Relaxed structures from a DFT study of SiH3SiH2 adsorbed on Si-terminated CoSi2(111) precovered with 0.7 iPr-dad per nm²

They can include metastable forms and reference structures, such as a clean host or a free molecule. Learned potentials proposed many of the starting structures, and made any amorphous part.

A slab (C8Co48H21N2Si98), relaxed in rev-vdW-DF2 with the first 72 atoms held:
177
Lattice="13.1029 0 0 -6.5515 11.3475 0 0 0 27.5" pbc="T T F"
Si 4.368 0 6
Si 10.919 0 6
Si 1.092 1.891 6
Si 7.643 1.891 6
Si -2.184 3.783 6
Si 4.368 3.783 6
Si 1.092 5.674 6
Si 7.643 5.674 6
Si -2.184 7.565 6
Si 4.368 7.565 6
Si -5.46 9.456 6
Si 1.092 9.456 6
Co 2.184 0 6.772
Co 8.735 0 6.772
Co -1.092 1.891 6.772
Co 5.46 1.891 6.772
Co 2.184 3.783 6.772
Co 8.735 3.783 6.772
Co -1.092 5.674 6.772
Co 5.459 5.674 6.772
Co -4.368 7.565 6.772
Co 2.184 7.565 6.772
Co -1.092 9.456 6.772
Co 5.459 9.456 6.772
Si 0 0 7.544
Si 6.551 0 7.544
Si 3.276 1.891 7.544
Si 9.827 1.891 7.544
Si 0 3.783 7.544
Si 6.551 3.783 7.544
Si -3.276 5.674 7.544
Si 3.276 5.674 7.544
Si 0 7.565 7.544
Si 6.551 7.565 7.544
Si -3.276 9.456 7.544
Si 3.276 9.456 7.544
Si 2.184 0 9.088
Si 8.735 0 9.088
Si -1.092 1.891 9.088
Si 5.46 1.891 9.088
Si 2.184 3.783 9.088
Si 8.735 3.783 9.088
Si -1.092 5.674 9.088
Si 5.459 5.674 9.088
Si -4.368 7.565 9.088
Si 2.184 7.565 9.088
Si -1.092 9.456 9.088
Si 5.459 9.456 9.088
Co 0 0 9.861
Co 6.551 0 9.861
Co 3.276 1.891 9.861
Co 9.827 1.891 9.861
Co 0 3.783 9.861
Co 6.551 3.783 9.861
Co -3.276 5.674 9.861
Co 3.276 5.674 9.861
Co 0 7.565 9.861
Co 6.551 7.565 9.861
Co -3.276 9.456 9.861
Co 3.276 9.456 9.861
Si 4.368 0 10.633
Si 10.919 0 10.633
Si 1.092 1.891 10.633
Si 7.643 1.891 10.633
Si -2.184 3.783 10.633
Si 4.368 3.783 10.633
Si 1.092 5.674 10.633
Si 7.643 5.674 10.633
Si -2.184 7.565 10.633
Si 4.368 7.565 10.633
Si -5.46 9.456 10.633
Si 1.092 9.456 10.633
Si 6.55 0.008 12.175
Si 3.274 1.895 12.177
Si 9.838 1.909 12.183
Si 0.005 3.788 12.18
Si 6.562 3.789 12.188
Si -3.272 5.679 12.178
Si 3.254 5.67 12.185
Si -0.015 7.57 12.188
Si 6.559 7.557 12.181
Si -3.272 9.436 12.187
Si 3.279 9.458 12.177
Si 6.553 11.328 12.188
Co 4.364 0.002 12.914
Co 10.91 0.005 12.938
Co 1.091 1.886 12.921
Co 7.653 1.888 12.937
Co -2.164 3.81 12.95
Co 4.366 3.785 12.93
Co 4.368 7.559 12.91
Co 1.097 9.472 12.931
Co 1.064 5.678 12.966
Co 7.662 5.687 12.959
Co -2.196 7.547 12.998
Co 7.655 9.429 12.957
Si 8.738 0.011 13.747
Si -1.086 1.889 13.697
Si 5.463 1.893 13.704
Si 2.179 3.782 13.708
Si 8.745 3.784 13.706
Si 5.461 5.671 13.699
Si 2.179 7.57 13.688
Si -1.09 9.461 13.685
Si 5.457 9.451 13.696
Si -4.367 11.338 13.698
Si -1.095 5.681 13.814
Si 8.736 7.56 13.808
Si 4.353 0.014 15.207
Si 1.098 1.881 15.219
Si 7.643 1.868 15.246
Si -2.152 3.779 15.244
Si 4.36 3.776 15.238
Si 4.36 7.555 15.201
Si 1.116 9.504 15.227
Si 4.339 11.343 15.245
Si 1.075 5.681 15.279
Si 7.652 5.665 15.267
Si -2.198 7.543 15.312
Si 7.652 9.431 15.271
Co 2.175 0.004 16.006
Co 5.453 1.88 16.014
Co 12.004 1.866 15.995
Co 2.181 3.78 16.01
Co 8.734 3.756 16
Co 5.463 5.668 16.003
Co 2.187 7.575 15.981
Co -1.087 9.449 15.962
Co 5.446 9.47 15.996
Co 8.73 0.004 16.152
Co -1.123 5.662 16.231
Co 8.713 7.555 16.209
Si 6.453 7.588 16.642
Si 0.003 0.001 16.672
Si 3.269 1.888 16.707
Si 9.851 1.923 16.681
Si 0.019 3.693 16.651
Si 6.539 3.762 16.652
Si 9.808 5.547 16.744
Si 3.289 5.681 16.667
Si 0.065 7.641 16.677
Si 3.296 9.409 16.666
Si -3.246 9.532 16.655
Si -0.061 11.334 16.67
N 9.295 6.579 18.139
N -0.623 6.673 18.075
H 1.067 5.477 18.341
H 7.473 5.585 18.347
Si 2.105 11.268 18.505
C -2.906 7.404 18.842
C -1.565 7.455 18.817
C 0.345 5.975 19.008
C 8.2 6.047 19.033
H 1.159 10.204 19.03
H 8.135 1.192 19.138
H -0.964 4.236 19.199
H 7.253 8.021 19.202
H 1.581 7.753 19.294
H 11.834 0.07 19.38
H 9.222 4.153 19.371
H -1.114 8.23 19.445
H -3.391 8.134 19.497
C -0.383 4.922 19.836
C 7.48 7.139 19.822
Si 4.016 10.757 19.825
C 1.13 6.946 19.89
H 4.257 9.281 19.891
C 8.755 4.962 19.953
H 6.522 6.737 20.185
H 0.349 4.326 20.401
H 1.948 6.393 20.377
H 7.937 4.524 20.544
H -1.072 5.394 20.553
H 9.5 5.377 20.65
H 0.511 7.388 20.686
H 8.056 7.468 20.7
H 3.719 11.227 21.219

A slab (C8Co48H21N2Si98), relaxed in rev-vdW-DF2 with the first 72 atoms held:
177
Lattice="13.1029 0 0 -6.5515 11.3475 0 0 0 27.5" pbc="T T F"
Si 4.368 0 6
Si 10.919 0 6
Si 1.092 1.891 6
Si 7.643 1.891 6
Si -2.184 3.783 6
Si 4.368 3.783 6
Si 1.092 5.674 6
Si 7.643 5.674 6
Si -2.184 7.565 6
Si 4.368 7.565 6
Si -5.46 9.456 6
Si 1.092 9.456 6
Co 2.184 0 6.772
Co 8.735 0 6.772
Co -1.092 1.891 6.772
Co 5.46 1.891 6.772
Co 2.184 3.783 6.772
Co 8.735 3.783 6.772
Co -1.092 5.674 6.772
Co 5.459 5.674 6.772
Co -4.368 7.565 6.772
Co 2.184 7.565 6.772
Co -1.092 9.456 6.772
Co 5.459 9.456 6.772
Si 0 0 7.544
Si 6.551 0 7.544
Si 3.276 1.891 7.544
Si 9.827 1.891 7.544
Si 0 3.783 7.544
Si 6.551 3.783 7.544
Si -3.276 5.674 7.544
Si 3.276 5.674 7.544
Si 0 7.565 7.544
Si 6.551 7.565 7.544
Si -3.276 9.456 7.544
Si 3.276 9.456 7.544
Si 2.184 0 9.088
Si 8.735 0 9.088
Si -1.092 1.891 9.088
Si 5.46 1.891 9.088
Si 2.184 3.783 9.088
Si 8.735 3.783 9.088
Si -1.092 5.674 9.088
Si 5.459 5.674 9.088
Si -4.368 7.565 9.088
Si 2.184 7.565 9.088
Si -1.092 9.456 9.088
Si 5.459 9.456 9.088
Co 0 0 9.861
Co 6.551 0 9.861
Co 3.276 1.891 9.861
Co 9.827 1.891 9.861
Co 0 3.783 9.861
Co 6.551 3.783 9.861
Co -3.276 5.674 9.861
Co 3.276 5.674 9.861
Co 0 7.565 9.861
Co 6.551 7.565 9.861
Co -3.276 9.456 9.861
Co 3.276 9.456 9.861
Si 4.368 0 10.633
Si 10.919 0 10.633
Si 1.092 1.891 10.633
Si 7.643 1.891 10.633
Si -2.184 3.783 10.633
Si 4.368 3.783 10.633
Si 1.092 5.674 10.633
Si 7.643 5.674 10.633
Si -2.184 7.565 10.633
Si 4.368 7.565 10.633
Si -5.46 9.456 10.633
Si 1.092 9.456 10.633
Si 6.531 0.007 12.185
Si 3.273 1.889 12.178
Si 9.806 1.893 12.186
Si 0.011 3.771 12.184
Si 6.552 3.769 12.185
Si -3.273 5.675 12.176
Si 3.288 5.662 12.185
Si 0.009 7.574 12.178
Si 6.566 7.584 12.182
Si -3.274 9.478 12.183
Si 3.278 9.453 12.178
Si 6.539 11.345 12.184
Co 10.899 0 12.935
Co -2.179 3.784 12.924
Co 1.097 5.678 12.924
Co 7.644 5.672 12.914
Co -2.183 7.57 12.918
Co 4.379 7.564 12.928
Co 1.1 9.469 12.931
Co 4.352 0.026 12.994
Co 1.097 1.866 12.952
Co 7.623 1.881 12.971
Co 4.377 3.76 12.955
Co -5.45 9.483 12.966
Si 8.726 0 13.748
Si 11.998 1.886 13.697
Si 2.184 3.778 13.694
Si 8.736 3.783 13.703
Si -1.083 5.674 13.7
Si 5.468 5.669 13.7
Si -4.364 7.571 13.688
Si 2.19 7.564 13.704
Si -1.092 9.46 13.678
Si 5.457 9.462 13.712
Si 2.179 0.006 13.811
Si 5.46 1.895 13.804
Si 10.892 0 15.238
Si -2.17 3.805 15.224
Si 1.087 5.683 15.232
Si 7.661 5.679 15.215
Si -2.162 7.522 15.211
Si 4.379 7.555 15.226
Si 1.11 9.444 15.23
Si 4.333 0.02 15.296
Si 1.064 1.882 15.257
Si 7.635 1.89 15.282
Si 4.357 3.782 15.262
Si -5.445 9.462 15.279
Co 11.99 1.898 15.997
Co 2.167 3.79 15.984
Co 8.756 3.778 16.004
Co -1.081 5.672 16.016
Co 5.462 5.668 16.001
Co -4.361 7.554 15.981
Co 2.185 7.572 16.015
Co -1.099 9.453 15.955
Co 5.46 9.459 16.015
Co 2.191 11.338 16.144
Co 2.186 0.027 16.231
Co 5.471 1.911 16.198
Si 13.026 0.024 16.643
Si 6.621 3.853 16.644
Si -0.001 11.289 16.598
Si 9.849 1.931 16.681
Si 3.178 1.966 16.729
Si -0.002 3.784 16.699
Si -3.272 5.676 16.696
Si 3.267 5.689 16.658
Si 6.553 7.549 16.672
Si -0.003 7.574 16.683
Si -3.239 9.359 16.665
Si 3.305 9.409 16.681
N 4.311 1.911 18.134
N -3.709 10.433 18.07
H 4.321 3.986 18.338
H 7.515 9.572 18.379
Si 2.033 11.27 18.497
C 4.603 0.72 18.83
C -2.553 10.87 18.797
C 4.36 3.127 19.027
C -4.77 9.93 19.026
H 1.209 10.111 19.023
H 7.876 1.134 19.066
H 6.542 3.044 19.236
H -3.834 7.968 19.243
H 0.91 0.567 19.286
H 2.201 3.138 19.324
H -2.084 10.094 19.41
H 5.484 0.787 19.475
H 11.425 0.939 19.723
C 5.645 3.237 19.843
C 3.124 3.167 19.923
C -4.293 8.747 19.871
H 4.642 9.873 19.864
C -5.274 11.073 19.896
Si 3.903 11.172 19.941
H 5.721 4.263 20.234
H 7.937 8.3 20.371
H 3.121 4.099 20.507
H -6.102 10.721 20.526
H 2.078 0.097 20.552
H 3.12 2.32 20.626
H 5.655 2.551 20.703
H -3.583 9.05 20.653
H 3.361 11.302 21.333

A slab (C8Co48H21N2Si98), relaxed in rev-vdW-DF2 with the first 72 atoms held:
177
Lattice="13.1029 0 0 -6.5515 11.3475 0 0 0 27.5" pbc="T T F"
Si 4.368 0 6
Si 10.919 0 6
Si 1.092 1.891 6
Si 7.643 1.891 6
Si -2.184 3.783 6
Si 4.368 3.783 6
Si 1.092 5.674 6
Si 7.643 5.674 6
Si -2.184 7.565 6
Si 4.368 7.565 6
Si -5.46 9.456 6
Si 1.092 9.456 6
Co 2.184 0 6.772
Co 8.735 0 6.772
Co -1.092 1.891 6.772
Co 5.46 1.891 6.772
Co 2.184 3.783 6.772
Co 8.735 3.783 6.772
Co -1.092 5.674 6.772
Co 5.459 5.674 6.772
Co -4.368 7.565 6.772
Co 2.184 7.565 6.772
Co -1.092 9.456 6.772
Co 5.459 9.456 6.772
Si 0 0 7.544
Si 6.551 0 7.544
Si 3.276 1.891 7.544
Si 9.827 1.891 7.544
Si 0 3.783 7.544
Si 6.551 3.783 7.544
Si -3.276 5.674 7.544
Si 3.276 5.674 7.544
Si 0 7.565 7.544
Si 6.551 7.565 7.544
Si -3.276 9.456 7.544
Si 3.276 9.456 7.544
Si 2.184 0 9.088
Si 8.735 0 9.088
Si -1.092 1.891 9.088
Si 5.46 1.891 9.088
Si 2.184 3.783 9.088
Si 8.735 3.783 9.088
Si -1.092 5.674 9.088
Si 5.459 5.674 9.088
Si -4.368 7.565 9.088
Si 2.184 7.565 9.088
Si -1.092 9.456 9.088
Si 5.459 9.456 9.088
Co 0 0 9.861
Co 6.551 0 9.861
Co 3.276 1.891 9.861
Co 9.827 1.891 9.861
Co 0 3.783 9.861
Co 6.551 3.783 9.861
Co -3.276 5.674 9.861
Co 3.276 5.674 9.861
Co 0 7.565 9.861
Co 6.551 7.565 9.861
Co -3.276 9.456 9.861
Co 3.276 9.456 9.861
Si 4.368 0 10.633
Si 10.919 0 10.633
Si 1.092 1.891 10.633
Si 7.643 1.891 10.633
Si -2.184 3.783 10.633
Si 4.368 3.783 10.633
Si 1.092 5.674 10.633
Si 7.643 5.674 10.633
Si -2.184 7.565 10.633
Si 4.368 7.565 10.633
Si -5.46 9.456 10.633
Si 1.092 9.456 10.633
Si 6.557 0.003 12.175
Si 3.275 1.895 12.176
Si 9.84 1.906 12.185
Si -0.002 3.793 12.181
Si 6.567 3.79 12.185
Si -3.272 5.682 12.178
Si 3.255 5.672 12.185
Si -0.015 7.572 12.19
Si 6.552 7.563 12.181
Si -3.272 9.436 12.184
Si 3.278 9.459 12.178
Si 6.553 11.327 12.187
Co 4.369 0.001 12.912
Co 10.915 0.001 12.942
Co 1.089 1.892 12.911
Co 7.655 1.886 12.938
Co 4.373 3.783 12.925
Co 4.362 7.562 12.92
Co 1.099 9.468 12.933
Co -2.173 3.811 12.954
Co 1.065 5.682 12.961
Co 7.657 5.696 12.954
Co -2.193 7.548 13.001
Co 7.654 9.428 12.962
Si 8.74 0.003 13.746
Si -1.089 1.894 13.694
Si 5.468 1.896 13.702
Si 2.182 3.783 13.698
Si 8.74 3.788 13.703
Si 5.456 5.674 13.697
Si 2.175 7.572 13.708
Si 5.458 9.449 13.707
Si -1.091 9.462 13.688
Si -4.368 11.341 13.68
Si -1.091 5.68 13.808
Si -4.364 7.559 13.814
Si 4.37 0.04 15.197
Si 1.109 1.888 15.21
Si 7.641 1.868 15.245
Si 4.37 3.767 15.232
Si 4.36 7.546 15.211
Si 1.105 9.478 15.235
Si 4.356 11.338 15.248
Si -2.184 3.801 15.252
Si 1.073 5.671 15.276
Si 7.616 5.684 15.258
Si -2.199 7.546 15.313
Si -5.444 9.44 15.274
Co 2.187 0.006 15.975
Co 5.468 1.888 16.015
Co 12.006 1.893 15.989
Co 2.201 3.783 15.999
Co 8.721 3.764 15.996
Co 5.441 5.655 16.002
Co 2.188 7.569 16.017
Co -1.103 9.463 15.97
Co 5.458 9.454 16.008
Co 2.183 11.333 16.147
Co -1.086 5.656 16.214
Co 8.737 7.532 16.231
Si 0.007 0.016 16.636
Si 9.84 1.908 16.629
Si 0.069 3.71 16.642
Si 0.046 7.631 16.648
Si 3.273 1.887 16.691
Si 6.547 3.778 16.691
Si 9.728 5.596 16.738
Si 3.279 5.675 16.702
Si 6.463 7.537 16.651
Si 3.307 9.409 16.682
Si -3.245 9.552 16.676
Si -0.051 11.338 16.67
N -2.225 5.665 18.134
N -3.743 8.473 18.074
H 10.93 3.59 18.344
H 7.489 9.362 18.337
Si 2.126 11.303 18.506
C -1.966 6.859 18.839
C -2.597 8.044 18.818
C -2.142 4.451 19.03
C -4.824 8.981 19.005
H 8.072 1.21 19.095
H 1.271 10.187 19.071
H 0.039 4.618 19.212
H 7.396 6.995 19.215
H 11.855 0.372 19.323
H -3.863 10.924 19.274
H 8.808 4.383 19.353
H -1.092 6.805 19.495
H -2.152 8.819 19.45
C -0.842 4.374 19.828
C 7.717 7.84 19.844
Si 4.083 11.01 19.826
C 9.738 4.387 19.942
C -4.357 10.147 19.878
H 4.434 9.565 19.999
H -0.717 3.344 20.193
H 6.842 8.194 20.41
H -5.239 10.605 20.351
H 9.766 3.46 20.535
H 9.718 5.241 20.637
H 8.468 7.471 20.559
H -0.851 5.038 20.705
H -3.679 9.825 20.682
H 10.334 0.218 21.188

A slab (C8Co48H21N2Si98), relaxed in rev-vdW-DF2 with the first 72 atoms held:
177
Lattice="13.1029 0 0 -6.5515 11.3475 0 0 0 27.5" pbc="T T F"
Si 4.368 0 6
Si 10.919 0 6
Si 1.092 1.891 6
Si 7.643 1.891 6
Si -2.184 3.783 6
Si 4.368 3.783 6
Si 1.092 5.674 6
Si 7.643 5.674 6
Si -2.184 7.565 6
Si 4.368 7.565 6
Si -5.46 9.456 6
Si 1.092 9.456 6
Co 2.184 0 6.772
Co 8.735 0 6.772
Co -1.092 1.891 6.772
Co 5.46 1.891 6.772
Co 2.184 3.783 6.772
Co 8.735 3.783 6.772
Co -1.092 5.674 6.772
Co 5.459 5.674 6.772
Co -4.368 7.565 6.772
Co 2.184 7.565 6.772
Co -1.092 9.456 6.772
Co 5.459 9.456 6.772
Si 0 0 7.544
Si 6.551 0 7.544
Si 3.276 1.891 7.544
Si 9.827 1.891 7.544
Si 0 3.783 7.544
Si 6.551 3.783 7.544
Si -3.276 5.674 7.544
Si 3.276 5.674 7.544
Si 0 7.565 7.544
Si 6.551 7.565 7.544
Si -3.276 9.456 7.544
Si 3.276 9.456 7.544
Si 2.184 0 9.088
Si 8.735 0 9.088
Si -1.092 1.891 9.088
Si 5.46 1.891 9.088
Si 2.184 3.783 9.088
Si 8.735 3.783 9.088
Si -1.092 5.674 9.088
Si 5.459 5.674 9.088
Si -4.368 7.565 9.088
Si 2.184 7.565 9.088
Si -1.092 9.456 9.088
Si 5.459 9.456 9.088
Co 0 0 9.861
Co 6.551 0 9.861
Co 3.276 1.891 9.861
Co 9.827 1.891 9.861
Co 0 3.783 9.861
Co 6.551 3.783 9.861
Co -3.276 5.674 9.861
Co 3.276 5.674 9.861
Co 0 7.565 9.861
Co 6.551 7.565 9.861
Co -3.276 9.456 9.861
Co 3.276 9.456 9.861
Si 4.368 0 10.633
Si 10.919 0 10.633
Si 1.092 1.891 10.633
Si 7.643 1.891 10.633
Si -2.184 3.783 10.633
Si 4.368 3.783 10.633
Si 1.092 5.674 10.633
Si 7.643 5.674 10.633
Si -2.184 7.565 10.633
Si 4.368 7.565 10.633
Si -5.46 9.456 10.633
Si 1.092 9.456 10.633
Si 0.002 0.001 12.178
Si 6.557 0.021 12.186
Si 3.283 1.899 12.182
Si 9.812 1.886 12.189
Si -0.021 3.786 12.184
Si 6.558 3.777 12.179
Si -3.269 5.67 12.181
Si 3.288 5.668 12.188
Si 0 7.563 12.177
Si 6.563 7.55 12.184
Si -3.273 9.479 12.186
Si 3.274 9.451 12.176
Co 1.093 1.899 12.912
Co 1.091 5.67 12.928
Co 7.665 5.651 12.947
Co -2.182 7.573 12.921
Co 4.377 7.572 12.934
Co 1.087 9.457 12.915
Co 7.635 9.457 12.938
Co 4.373 11.334 12.932
Co 4.381 0.028 12.959
Co 7.631 1.909 13
Co 4.388 3.769 12.96
Co 10.892 3.781 12.964
Si 2.183 0.008 13.699
Si 12.006 1.888 13.688
Si 2.186 3.785 13.701
Si -1.095 5.675 13.708
Si 5.47 5.675 13.701
Si -4.36 7.57 13.695
Si 2.186 7.564 13.698
Si 5.463 9.448 13.746
Si -1.09 9.467 13.703
Si 2.185 11.345 13.692
Si 5.461 1.897 13.813
Si 8.733 3.776 13.809
Si 1.085 1.897 15.204
Si 1.084 5.678 15.235
Si 7.68 5.673 15.242
Si -2.176 7.576 15.221
Si 4.364 7.585 15.241
Si 1.078 9.444 15.208
Si 7.616 9.46 15.245
Si 4.399 11.296 15.232
Si 4.377 0.026 15.272
Si 7.632 1.91 15.314
Si 4.377 3.789 15.267
Si 10.905 3.774 15.28
Co 8.745 0.003 15.973
Co 12.016 1.878 15.981
Co 2.188 3.786 16.003
Co -1.095 5.674 16.009
Co 5.46 5.696 15.993
Co -4.373 7.59 15.994
Co 2.175 7.572 16.003
Co -1.099 9.452 16.01
Co -4.381 11.333 15.996
Co 5.438 1.897 16.216
Co 8.707 3.792 16.223
Co 5.456 9.441 16.152
Si 3.177 1.867 16.649
Si 3.264 5.696 16.647
Si 0.02 0.042 16.681
Si 9.893 1.819 16.675
Si 0.013 3.775 16.669
Si 6.537 3.907 16.738
Si -3.256 5.764 16.651
Si 6.579 7.526 16.665
Si -0.005 7.568 16.706
Si -3.273 9.455 16.674
Si 3.216 9.464 16.672
Si 0.031 11.272 16.659
N 9.21 2.783 18.076
N 6.023 2.879 18.136
H 4.204 3.88 18.345
H -2.196 3.97 18.338
Si 5.39 9.328 18.507
C 8.266 2.006 18.819
C 6.924 2.055 18.842
C 4.934 3.421 19.032
C 10.181 3.478 19.006
H 4.509 8.211 19.028
H 4.8 10.57 19.141
H 3.982 1.451 19.219
H 8.888 5.23 19.193
H 11.399 1.689 19.299
H 8.714 1.232 19.45
H 5.967 5.312 19.352
H -4.541 9.67 19.378
H 6.439 1.327 19.498
C 4.214 2.337 19.832
C 9.461 4.539 19.83
Si 7.329 8.953 19.831
C 10.958 2.504 19.892
C 5.496 4.511 19.941
H 7.648 7.493 19.925
H 3.26 2.745 20.197
H -1.32 3.051 20.373
H -2.907 5.131 20.395
H 8.766 4.075 20.547
H 4.682 4.958 20.531
H 6.241 4.098 20.639
H 4.793 2.012 20.71
H 10.337 2.074 20.692
H 7.006 9.429 21.217
